Relaxed structures from a DFT study of interstitial H near the interface of Al2O3 on 4H-SiC(0001)

They can include metastable forms and reference structures, such as a clean host or a free molecule. Learned potentials proposed many of the starting structures, and made any amorphous part.

A periodic cell (Al50C75H5O81Si75, charge -1), relaxed in r2SCAN:
286
Lattice="11.0974 0 0 -0.4268 11.0892 0 0.2194 0.2714 24.2736" pbc="T T T"
C 8.11 0.818 0.175
C 10.295 3.057 0.236
C 7.287 3.74 0.223
C 4.257 4.425 0.172
C 6.474 6.643 0.228
C 0.424 8.182 0.222
C 8.67 8.881 0.25
C 5.57 9.611 0.197
C 0.089 0.102 0.333
C 5.142 1.501 0.308
C 3.415 7.483 0.291
C 2.572 10.42 0.338
C 2.208 2.301 0.367
C 1.269 5.202 0.374
C 9.44 5.96 0.441
Si 6.453 0.262 0.811
Si 8.56 2.509 0.812
Si 5.581 3.253 0.831
Si 4.727 6.165 0.765
Si 6.876 8.384 0.798
Si 8.973 10.688 0.764
Si 0.438 1.854 0.928
Si 7.708 5.433 0.907
Si 1.69 6.985 0.871
Si 3.916 9.171 0.924
Si 0.861 9.853 0.927
Si 3.487 1.042 0.989
Si 2.628 4.034 0.986
Si 9.897 7.68 1
Si 10.682 4.72 1.057
C 6.442 0.281 2.739
C 8.581 2.513 2.746
C 4.724 6.207 2.714
C 6.892 8.422 2.723
C 9.018 10.652 2.715
C 3.456 1.036 2.836
C 0.48 1.798 2.804
C 5.583 3.251 2.752
C 2.602 4.003 2.842
C 7.716 5.456 2.799
C 1.735 6.944 2.784
C 3.878 9.178 2.797
C 0.895 9.902 2.804
C 10.701 4.725 2.892
C 9.867 7.687 2.856
Si 1.743 0.541 3.43
Si 9.847 1.284 3.39
Si 6.872 2.013 3.371
Si 3.898 2.771 3.437
Si 8.979 4.221 3.444
Si 6.002 4.977 3.392
Si 3.036 5.738 3.416
Si 8.144 7.187 3.414
Si 5.175 7.927 3.37
Si 2.174 8.667 3.424
Si 10.275 9.427 3.42
Si 7.307 10.152 3.363
Si 4.329 10.889 3.425
Si 0.898 3.504 3.473
Si 0.045 6.461 3.469
C 1.747 0.541 5.317
C 9.856 1.286 5.297
C 6.867 2.017 5.285
C 3.888 2.763 5.323
C 0.901 3.499 5.347
C 8.995 4.234 5.332
C 6.008 4.981 5.295
C 3.034 5.726 5.314
C 0.046 6.458 5.347
C 8.145 7.196 5.309
C 5.167 7.932 5.283
C 2.177 8.67 5.316
C 10.282 9.426 5.311
C 7.302 10.15 5.277
C 4.312 10.89 5.313
Si 6.449 0.291 5.918
Si 3.458 1.034 5.935
Si 0.466 1.77 5.942
Si 8.566 2.509 5.934
Si 5.6 3.257 5.928
Si 2.611 3.999 5.947
Si 7.715 5.473 5.935
Si 4.741 6.215 5.934
Si 9.853 7.698 5.936
Si 6.869 8.43 5.925
Si 3.889 9.163 5.932
Si 0.895 9.903 5.938
Si 8.999 10.651 5.925
Si 10.708 4.73 5.957
Si 1.754 6.949 5.954
C 6.44 0.288 7.807
C 3.458 1.036 7.817
C 0.472 1.769 7.826
C 8.563 2.512 7.825
C 5.602 3.262 7.816
C 2.611 3.996 7.832
C 10.711 4.729 7.838
C 7.726 5.48 7.817
C 4.742 6.216 7.826
C 1.755 6.942 7.837
C 9.857 7.701 7.813
C 6.865 8.431 7.817
C 3.884 9.166 7.827
C 0.901 9.896 7.821
C 8.999 10.653 7.811
Si 8.134 0.782 8.449
Si 5.171 1.534 8.435
Si 10.275 2.995 8.447
Si 10.716 11.125 8.443
Si 2.186 2.269 8.454
Si 7.301 3.771 8.47
Si 4.322 4.488 8.457
Si 1.325 5.218 8.47
Si 9.431 5.981 8.453
Si 6.452 6.704 8.469
Si 3.46 7.443 8.468
Si 0.468 8.169 8.459
Si 8.571 8.928 8.45
Si 5.59 9.656 8.471
Si 2.604 10.403 8.458
C 8.114 0.778 10.343
C 5.17 1.546 10.304
C 10.264 2.983 10.328
C 9.448 5.999 10.321
C 8.569 8.937 10.329
C 10.723 11.112 10.325
C 2.193 2.275 10.361
C 7.306 3.793 10.386
C 4.32 4.483 10.353
C 1.325 5.203 10.371
C 6.459 6.7 10.357
C 3.452 7.44 10.366
C 0.478 8.156 10.35
C 5.58 9.651 10.378
C 2.603 10.414 10.358
Si 0.47 1.758 10.909
Si 8.543 2.502 10.907
Si 10.686 4.728 10.945
Si 8.993 10.656 10.925
Si 6.399 0.293 10.99
Si 3.482 1.054 10.958
Si 5.604 3.258 10.96
Si 2.616 3.998 10.964
Si 7.781 5.537 11.047
Si 4.756 6.214 10.964
Si 1.748 6.917 10.982
Si 9.854 7.72 10.972
Si 6.87 8.421 11.011
Si 3.871 9.162 10.976
Si 0.902 9.875 10.956
H 0.508 1.71 12.381
O 10.582 4.689 12.526
H 4.722 6.188 12.456
O 6.181 0.351 12.619
O 3.615 1.126 12.626
O 8.415 2.45 12.562
O 5.567 3.171 12.627
O 2.75 4.012 12.642
O 1.84 6.877 12.644
O 9.756 7.903 12.624
O 6.917 8.289 12.609
O 3.747 9.259 12.628
O 0.886 9.673 12.596
O 9.082 10.749 12.557
O 8.013 5.7 12.677
Al 4.257 10.842 13.507
Al 3.895 2.833 13.627
Al 8.134 7.455 13.572
Al 9.336 4.15 13.651
Al 2.018 8.515 13.694
Al 10.208 9.46 13.707
Al 9.58 1.07 13.761
Al 6.89 2.369 13.754
Al 2.573 5.457 13.93
O 10.327 2.66 14.1
O 10.546 11.173 14.384
O 7.968 1.038 14.6
O 5.089 1.888 14.643
O 7.733 3.784 14.587
O 8.724 8.939 14.619
O 2.724 10.203 14.606
O 3.918 4.388 14.747
O 2.904 7.121 14.733
O 2.117 1.817 14.758
O 0.482 8.766 14.788
O 1.259 4.626 14.924
Al 1.15 11.173 14.89
Al 0.725 2.881 14.99
O 9.76 5.269 15.03
O 5.192 10.401 15.112
O 7.62 6.852 15.233
Al 7.916 5.162 15.729
Al 6.687 11.18 15.766
Al 0.137 5.558 15.954
Al 3.857 9.63 16.078
Al 8.157 8.411 16.225
Al 4.748 1.429 16.3
Al 4.451 4.431 16.428
Al 2.854 7.194 16.498
O 11.038 2.424 16.55
O 0.994 6.931 16.629
Al 0.396 8.659 16.619
O 0.654 10.796 16.618
O 6.251 4.412 16.715
O 4.543 8.011 16.844
O 2.332 8.924 16.845
O 6.422 1.411 16.856
O 7.365 10.016 16.888
O 3.521 11.138 17.028
O 9.719 8.486 17.141
O 4.081 2.823 17.189
O 8.902 5.103 17.289
O 3.258 5.559 17.271
Al 0.291 1.062 17.635
O 0.358 4.744 17.592
Al 6.892 2.969 17.656
Al 10.074 3.596 17.651
O 7.298 7.459 17.716
Al 1.96 10.501 17.869
O 8.586 2.638 17.961
Al 5.636 7.795 18.232
O 1.933 1.158 18.411
Al 1.875 5.185 18.413
Al 8.67 6.507 18.352
O 9.704 11.205 18.504
O 0.598 9.101 18.596
Al 3.345 2.189 18.683
Al 7.119 10.311 18.674
O 5.537 9.499 18.908
O 10.728 2.558 19.039
Al 9.91 9.14 18.97
O 2.366 3.598 19.241
Al 9.143 1.469 19.284
O 6.271 3.487 19.291
O 7.42 0.819 19.441
O 9.843 7.269 19.418
O 2.714 10.026 19.366
O 4.655 1.237 19.531
O 5.377 6.458 19.525
O 8.193 9.305 19.593
O 8.172 5.502 19.736
O 1.666 6.445 19.672
Al 4.322 10.52 19.723
Al 1.787 8.431 19.816
Al 6.507 5.121 19.952
Al 0.985 2.805 20.096
Al 5.926 2.186 20.506
O 3.388 8.117 20.577
Al 9.422 6.277 20.902
O 1.284 1.303 21.021
O 9.554 1.4 21.044
O 10.184 9.706 20.965
Al 4.421 6.881 21.063
O 0.633 4.151 21.174
Al 1.495 5.789 21.413
Al 8.496 9.169 21.399
O 4.704 2.982 21.489
O 1.359 9.015 21.523
O 4.489 10.291 21.471
Al 10.834 0.3 21.595
O 3.365 5.521 21.629
O 8.245 7.383 21.642
O 11.005 6.79 21.744
O 7.249 2.312 21.812
O 6.496 5.179 21.781
O 5.705 7.868 21.885
O 7.234 10.336 21.934
O 9.225 4.693 22.033
Al 3.028 9.278 22.028
Al 8.345 0.906 22.38
Al 2.196 1.136 22.521
Al 7.635 3.929 22.521
Al -0.013 8.449 22.526
Al 5.742 9.596 22.496
Al 3.956 4.076 22.567
Al 6.89 6.785 22.565
Al 10.806 4.196 22.727
H 9.277 11.064 22.772
O 2.657 2.725 23.132
O 3.497 8.009 23.14
O 9.351 8.929 23.132
O 2.726 10.831 23.095
O 0.646 0.56 23.176
O 1.21 5.208 23.222
H 5.299 1.763 23.486
H 9.706 6.279 23.627

A periodic cell (Al50C75H5O81Si75, charge -1), relaxed in r2SCAN:
286
Lattice="11.0974 0 0 -0.4268 11.0892 0 0.2194 0.2714 24.2736" pbc="T T T"
C 8.185 0.819 0.123
C 4.313 4.495 0.136
C 0.471 8.264 0.133
C 10.344 3.144 0.249
C 7.324 3.768 0.249
C 6.487 6.734 0.206
C 8.703 8.988 0.208
C 5.572 9.675 0.217
C 0.09 0.179 0.299
C 5.171 1.564 0.317
C 2.207 2.336 0.34
C 3.46 7.596 0.315
C 1.309 5.309 0.391
C 9.469 6.027 0.414
C 2.611 10.511 0.444
Si 6.478 0.305 0.802
Si 8.621 2.558 0.798
Si 5.612 3.311 0.842
Si 4.754 6.25 0.76
Si 6.898 8.472 0.776
Si 0.47 1.919 0.918
Si 2.652 4.079 0.897
Si 7.734 5.5 0.877
Si 1.724 7.078 0.856
Si 9.935 7.756 0.925
Si 0.875 9.935 0.901
Si 9.015 10.738 0.862
Si 3.497 1.135 1.019
Si 3.94 9.261 0.995
Si 10.721 4.802 1.067
C 6.466 0.35 2.735
C 8.604 2.562 2.738
C 4.74 6.274 2.706
C 6.914 8.488 2.714
C 0.484 1.848 2.803
C 5.6 3.318 2.756
C 2.622 4.062 2.794
C 7.734 5.521 2.777
C 1.76 7.029 2.773
C 9.889 7.76 2.807
C 3.901 9.256 2.849
C 0.899 9.97 2.792
C 9.023 10.713 2.761
C 3.478 1.119 2.864
C 10.721 4.795 2.896
Si 1.757 0.608 3.429
Si 9.866 1.348 3.41
Si 6.891 2.078 3.369
Si 3.909 2.847 3.439
Si 8.997 4.282 3.429
Si 6.021 5.044 3.383
Si 3.046 5.797 3.392
Si 8.169 7.253 3.392
Si 5.195 7.993 3.376
Si 2.188 8.742 3.431
Si 10.293 9.483 3.424
Si 7.313 10.21 3.378
Si 4.347 10.969 3.441
Si 0.921 3.562 3.452
Si 0.065 6.535 3.451
C 1.758 0.598 5.319
C 9.867 1.344 5.31
C 6.881 2.078 5.284
C 3.901 2.832 5.328
C 0.916 3.557 5.336
C 9.006 4.29 5.322
C 6.023 5.043 5.29
C 3.043 5.786 5.301
C 0.059 6.522 5.335
C 8.164 7.254 5.298
C 5.184 7.989 5.287
C 2.187 8.734 5.323
C 10.295 9.479 5.314
C 7.31 10.208 5.286
C 4.33 10.958 5.325
Si 6.463 0.352 5.924
Si 3.47 1.098 5.934
Si 0.48 1.828 5.941
Si 8.578 2.569 5.935
Si 5.613 3.319 5.926
Si 2.621 4.062 5.946
Si 10.721 4.79 5.944
Si 7.73 5.531 5.929
Si 4.751 6.272 5.928
Si 9.867 7.752 5.937
Si 6.884 8.484 5.925
Si 3.904 9.224 5.932
Si 0.906 9.962 5.942
Si 9.012 10.706 5.929
Si 1.765 7.008 5.951
C 6.453 0.345 7.809
C 3.466 1.091 7.816
C 0.481 1.822 7.826
C 8.574 2.566 7.828
C 5.613 3.318 7.817
C 2.616 4.052 7.835
C 10.718 4.783 7.832
C 7.736 5.532 7.82
C 4.747 6.268 7.823
C 1.76 6.995 7.841
C 9.866 7.748 7.818
C 6.876 8.483 7.817
C 3.896 9.22 7.828
C 0.908 9.95 7.825
C 9.012 10.702 7.816
Si 8.148 0.833 8.447
Si 5.179 1.587 8.429
Si 10.288 3.05 8.444
Si 10.727 11.177 8.45
Si 2.191 2.322 8.451
Si 7.311 3.821 8.475
Si 4.329 4.542 8.455
Si 1.325 5.269 8.476
Si 9.44 6.029 8.464
Si 6.457 6.756 8.465
Si 3.468 7.496 8.469
Si 0.473 8.225 8.465
Si 8.58 8.974 8.453
Si 5.602 9.713 8.47
Si 2.612 10.455 8.456
C 8.131 0.819 10.34
C 5.174 1.592 10.298
C 10.277 3.03 10.323
C 9.45 6.037 10.343
C 6.457 6.75 10.349
C 8.573 8.973 10.331
C 10.731 11.158 10.338
C 2.195 2.319 10.355
C 7.317 3.831 10.402
C 4.325 4.53 10.355
C 1.315 5.245 10.388
C 3.455 7.492 10.369
C 0.475 8.21 10.36
C 5.593 9.711 10.38
C 2.609 10.459 10.352
Si 3.481 1.094 10.943
Si 0.475 1.804 10.915
Si 8.569 2.537 10.904
Si 9.004 10.685 10.925
Si 6.415 0.354 10.979
Si 5.609 3.3 10.954
Si 2.617 4.039 10.954
Si 10.673 4.76 10.984
Si 4.757 6.265 10.965
Si 1.744 6.967 10.975
Si 9.853 7.759 10.987
Si 6.871 8.467 11.013
Si 3.885 9.22 10.976
Si 0.915 9.924 10.98
Si 7.768 5.585 11.056
H 0.496 1.769 12.393
H 4.729 6.232 12.456
O 6.225 0.489 12.625
O 3.603 1.164 12.609
O 8.486 2.425 12.562
O 5.576 3.174 12.628
O 2.751 4.018 12.631
O 10.516 4.656 12.57
O 1.798 6.919 12.629
O 9.738 7.914 12.642
O 6.898 8.342 12.611
O 3.797 9.333 12.618
O 0.928 9.734 12.626
O 9.084 10.73 12.561
O 7.933 5.764 12.682
Al 4.275 10.916 13.549
Al 3.96 2.832 13.57
Al 8.05 7.43 13.59
Al 6.9 2.222 13.663
Al 9.35 4.025 13.732
Al 2.032 8.49 13.684
Al 9.578 1.014 13.789
Al 10.109 9.405 13.756
Al 2.538 5.371 13.955
O 10.328 2.578 14.236
O 7.7 3.676 14.541
O 10.439 11.073 14.486
O 7.97 0.969 14.584
O 4.998 1.74 14.614
O 2.754 10.107 14.633
O 3.868 4.286 14.746
O 2.885 7.035 14.697
O 8.655 8.85 14.668
O 0.496 8.81 14.802
O 2.012 1.587 14.862
O 1.219 4.513 14.946
Al 1.078 10.94 14.865
Al 0.739 2.746 15.111
O 5.249 10.327 15.07
O 9.664 5.162 15.153
O 7.546 6.776 15.254
Al 7.758 5.063 15.68
Al 6.707 11.118 15.769
Al 0.094 5.477 15.949
Al 3.929 9.524 16.022
Al 4.749 1.383 16.328
Al 8.081 8.291 16.296
Al 4.392 4.338 16.429
O 0.989 6.853 16.543
Al 2.863 7.121 16.462
O 6.169 4.321 16.555
O 11.123 2.358 16.745
O 4.571 7.92 16.691
Al 0.373 8.569 16.66
O 0.639 10.614 16.672
O 6.44 1.379 16.8
O 2.363 8.838 16.883
O 7.394 9.984 16.917
O 3.632 11.011 17.039
O 9.68 8.391 17.126
O 4.032 2.748 17.219
O 3.194 5.471 17.229
O 8.515 4.714 17.387
Al 7.105 2.965 17.459
Al 0.442 0.914 17.607
O 0.194 4.727 17.589
O 8.697 2.235 17.827
Al 9.999 3.482 17.751
O 7.133 7.359 17.784
Al 2.082 10.442 17.793
O 2.042 1.06 18.342
Al 5.36 7.708 18.294
Al 1.779 5.117 18.351
Al 8.193 6.11 18.495
O 0.528 8.739 18.579
Al 7.073 10.252 18.678
Al 3.316 2.185 18.755
O 10.552 0.299 18.947
O 5.491 9.535 18.873
Al 9.869 8.557 18.97
O 6.421 3.263 19.056
O 2.223 3.546 19.191
O 9.588 6.832 19.311
Al 9.177 1.457 19.45
O 10.37 2.895 19.443
O 3.728 7.813 19.365
O 2.523 9.971 19.423
O 5.429 6.125 19.47
Al 1.955 8.173 19.535
O 8.236 9.288 19.531
O 7.441 0.759 19.551
O 4.605 1.163 19.63
O 1.613 6.334 19.596
Al 4.185 10.412 19.709
O 7.895 5.235 19.995
Al 6.206 4.689 20.122
Al 0.838 3.034 20.22
Al 6.106 2.019 20.273
Al 4.396 6.923 20.696
Al 10.734 11.049 20.699
O 10.22 9.259 20.786
O 1.14 1.492 20.999
O 4.997 3.452 21.036
Al 9.282 6.14 20.962
O 9.602 0.783 21.234
O 0.683 4.382 21.251
Al 1.467 6.096 21.445
O 1.799 8.107 21.396
Al 8.432 9.159 21.369
O 4.2 10.066 21.418
O 3.435 5.764 21.618
O 10.809 6.804 21.743
O 8.188 7.388 21.68
O 5.584 7.806 21.712
O 7.298 2.276 21.758
O 0.916 10.391 21.943
O 6.362 5.142 22.047
O 7.058 10.229 21.956
O 9.225 4.645 22.101
Al 2.64 9.491 22.223
Al 0 8.551 22.318
Al 8.218 0.781 22.372
Al 4.478 4.522 22.392
Al 1.931 0.958 22.513
Al 6.783 6.831 22.538
Al 5.449 9.453 22.542
Al 7.669 3.9 22.571
Al 10.879 4.359 22.775
O 9.363 9.288 23.045
O 2.386 2.539 23.138
O 1.226 5.429 23.248
O 3.705 8.439 23.229
O 2.816 11.02 23.25
H 11.158 0.393 23.502
H 5.278 1.82 23.497
H 9.746 6.346 23.599

A periodic cell (Al50C75H5O81Si75, charge +1), relaxed in r2SCAN:
286
Lattice="11.0974 0 0 -0.4268 11.0892 0 0.2194 0.2714 24.2736" pbc="T T T"
C 0.445 8.293 0.133
C 7.323 3.784 0.219
C 4.288 4.532 0.217
C 6.459 6.725 0.203
C 8.67 8.995 0.225
C 5.583 9.723 0.211
C 0.059 0.195 0.29
C 8.177 0.937 0.342
C 5.169 1.603 0.333
C 10.325 3.158 0.294
C 3.445 7.65 0.335
C 2.59 10.597 0.343
C 2.205 2.435 0.408
C 1.286 5.333 0.391
C 9.456 6.048 0.407
Si 4.737 6.281 0.801
Si 6.884 8.481 0.78
Si 6.447 0.341 0.877
Si 0.463 1.917 0.918
Si 5.611 3.35 0.869
Si 7.723 5.518 0.873
Si 1.703 7.112 0.853
Si 9.916 7.775 0.948
Si 0.865 9.993 0.853
Si 9.039 10.751 0.872
Si 3.484 1.183 1.021
Si 8.629 2.655 0.982
Si 2.637 4.145 1.009
Si 3.925 9.327 0.966
Si 10.708 4.834 1.081
C 4.734 6.31 2.727
C 6.907 8.509 2.71
C 6.464 0.378 2.774
C 0.49 1.875 2.804
C 8.606 2.619 2.837
C 5.605 3.345 2.773
C 7.733 5.543 2.777
C 1.756 7.057 2.767
C 9.887 7.782 2.814
C 3.895 9.302 2.825
C 0.909 10.001 2.759
C 9.02 10.739 2.764
C 3.475 1.148 2.859
C 2.615 4.11 2.86
C 10.718 4.824 2.906
Si 1.757 0.63 3.431
Si 9.879 1.37 3.434
Si 6.884 2.108 3.415
Si 6.021 5.075 3.4
Si 3.044 5.841 3.427
Si 8.163 7.276 3.398
Si 5.188 8.029 3.378
Si 2.187 8.774 3.419
Si 10.303 9.508 3.419
Si 7.316 10.228 3.391
Si 3.909 2.876 3.458
Si 0.913 3.588 3.478
Si 9.001 4.336 3.48
Si 0.068 6.561 3.462
Si 4.34 10.998 3.458
C 1.764 0.616 5.317
C 9.876 1.359 5.321
C 6.884 2.096 5.309
C 3.906 2.848 5.337
C 6.028 5.064 5.299
C 3.047 5.812 5.32
C 0.066 6.541 5.339
C 8.167 7.273 5.298
C 5.185 8.015 5.284
C 2.192 8.754 5.313
C 10.305 9.498 5.307
C 7.317 10.224 5.29
C 4.332 10.977 5.332
C 0.915 3.573 5.351
C 9.013 4.32 5.351
Si 6.468 0.366 5.934
Si 3.474 1.114 5.942
Si 8.587 2.587 5.947
Si 5.617 3.338 5.94
Si 7.733 5.555 5.944
Si 4.757 6.295 5.935
Si 9.873 7.77 5.936
Si 6.887 8.502 5.927
Si 3.905 9.242 5.935
Si 0.914 9.979 5.941
Si 9.021 10.719 5.933
Si 0.488 1.843 5.951
Si 2.625 4.08 5.953
Si 10.729 4.81 5.961
Si 1.77 7.032 5.957
C 6.463 0.35 7.813
C 3.475 1.099 7.819
C 0.493 1.828 7.83
C 8.586 2.573 7.832
C 5.623 3.326 7.823
C 2.627 4.06 7.837
C 10.73 4.792 7.838
C 7.744 5.543 7.825
C 4.758 6.279 7.823
C 1.769 7.007 7.842
C 9.875 7.758 7.815
C 6.883 8.49 7.816
C 3.904 9.229 7.828
C 0.919 9.959 7.823
C 9.022 10.708 7.816
Si 11.164 0.095 8.448
Si 8.159 0.838 8.445
Si 5.19 1.592 8.429
Si 10.3 3.055 8.446
Si 8.588 8.979 8.449
Si 2.203 2.327 8.45
Si 7.325 3.828 8.47
Si 4.34 4.551 8.452
Si 1.337 5.276 8.472
Si 9.451 6.036 8.46
Si 6.466 6.763 8.468
Si 3.477 7.503 8.464
Si 0.483 8.235 8.462
Si 5.612 9.716 8.468
Si 2.622 10.462 8.454
C 8.145 0.815 10.338
C 5.191 1.588 10.298
C 10.291 3.025 10.323
C 4.343 4.529 10.348
C 9.466 6.033 10.335
C 8.585 8.969 10.325
C 10.743 11.157 10.336
C 2.211 2.313 10.354
C 7.338 3.826 10.39
C 1.332 5.24 10.379
C 6.471 6.745 10.352
C 3.468 7.486 10.361
C 0.491 8.212 10.36
C 5.607 9.704 10.379
C 2.624 10.458 10.354
Si 3.499 1.092 10.939
Si 0.491 1.802 10.912
Si 8.584 2.53 10.896
Si 5.633 3.299 10.93
Si 2.636 4.033 10.933
Si 9.016 10.678 10.913
Si 6.433 0.346 10.969
Si 10.693 4.755 10.971
Si 7.786 5.573 11.039
Si 4.771 6.261 10.961
Si 1.758 6.959 10.956
Si 9.867 7.752 10.963
Si 6.886 8.46 11.012
Si 3.899 9.209 10.956
Si 0.928 9.929 10.971
H 0.522 1.758 12.391
H 4.732 6.227 12.454
O 6.251 0.46 12.623
O 3.636 1.154 12.618
O 8.491 2.415 12.562
O 5.62 3.171 12.603
O 2.784 3.995 12.611
O 10.551 4.638 12.557
O 1.818 6.895 12.614
O 9.752 7.89 12.62
O 6.921 8.322 12.613
O 3.813 9.302 12.607
O 0.942 9.751 12.63
O 9.093 10.708 12.555
O 7.963 5.722 12.67
Al 4.037 2.841 13.519
Al 8.085 7.384 13.55
Al 4.304 10.879 13.496
Al 2.058 8.453 13.638
Al 6.91 2.208 13.67
Al 9.349 3.989 13.67
Al 10.123 9.384 13.698
Al 9.582 0.981 13.784
Al 2.571 5.337 13.903
O 10.336 2.545 14.203
O 7.707 3.655 14.543
O 10.44 11.032 14.486
O 7.986 0.949 14.621
O 5.089 1.771 14.596
O 8.696 8.819 14.646
O 2.771 10.057 14.61
O 3.934 4.282 14.698
O 2.929 6.993 14.668
O 0.5 8.732 14.738
Al 1.089 10.88 14.794
O 2.016 1.512 14.911
O 1.273 4.444 14.923
Al 0.742 2.682 15.075
O 9.706 5.122 15.087
O 5.241 10.353 15.103
O 7.597 6.728 15.228
Al 7.855 5.016 15.673
Al 6.736 11.09 15.801
Al 0.126 5.403 15.89
Al 3.909 9.475 15.981
Al 4.761 1.262 16.243
Al 8.155 8.229 16.225
Al 4.429 4.27 16.37
Al 2.864 7.038 16.411
O 0.99 6.783 16.529
Al 0.377 8.504 16.554
O 0.659 10.495 16.61
O 11.044 2.241 16.704
O 6.203 4.282 16.659
O 4.564 7.896 16.743
O 2.34 8.73 16.8
O 6.411 1.304 16.906
O 7.43 9.906 16.916
O 3.608 10.937 17.03
O 4.014 2.653 17.089
O 9.717 8.285 17.142
O 3.244 5.408 17.184
O 8.693 4.781 17.337
Al 0.45 0.79 17.519
O 0.272 4.625 17.529
Al 6.898 2.909 17.638
Al 10.016 3.448 17.712
O 7.226 7.258 17.702
Al 2.076 10.271 17.761
O 8.555 2.379 18.023
Al 5.583 7.703 18.162
Al 1.835 5.032 18.271
O 2.021 0.865 18.37
Al 8.408 6.137 18.406
Al 3.268 2.061 18.564
O 0.537 8.818 18.624
Al 7.185 10.088 18.689
O 5.554 9.397 18.885
O 10.162 11.223 18.854
Al 9.887 8.528 18.998
O 2.294 3.458 19.124
O 5.93 3.476 19.203
O 2.836 9.578 19.215
O 10.553 2.754 19.324
O 9.761 6.757 19.349
Al 9.334 1.377 19.351
O 4.582 1.117 19.497
O 1.759 6.307 19.5
O 5.08 6.51 19.479
O 8.173 8.949 19.518
O 7.736 0.498 19.632
Al 1.818 8.116 19.572
Al 4.306 10.396 19.641
O 7.821 5.374 19.872
Al 6.138 5.09 19.986
Al 0.949 2.905 20.189
Al 5.601 2.266 20.458
Al 10.865 10.953 20.721
O 10.08 9.254 20.806
O 1.479 1.408 21.035
Al 9.331 6.062 20.969
O 9.792 0.852 21.101
Al 4.198 6.941 21.067
O 2.675 7.917 21.116
O 0.713 4.262 21.229
O 7.101 2.302 21.384
Al 1.507 5.918 21.439
Al 8.377 8.944 21.384
O 4.308 10.172 21.381
Al 8.072 0.69 21.585
O 4.285 2.683 21.575
O 3.307 5.506 21.622
O 11.022 6.907 21.631
O 1.046 9.876 21.641
O 5.886 5.09 21.776
O 8.176 7.176 21.764
O 5.574 7.779 21.809
O 7.073 10.102 21.851
O 9.276 4.487 22.002
Al 2.734 9.537 22.142
Al 2.875 1.603 22.175
Al -0.111 8.6 22.426
Al 4.161 4.274 22.588
Al 6.681 6.61 22.555
Al 5.492 9.457 22.566
Al 7.965 3.343 22.669
Al 10.913 4.224 22.794
O 9.304 9.196 23.056
O 2.767 11.172 23.104
O 8.378 1.556 23.181
O 2.559 2.963 23.221
O 3.701 8.508 23.246
O 1.167 5.399 23.25
H 0.245 0.502 23.467
H 5.356 1.826 23.512
H 9.736 6.336 23.591
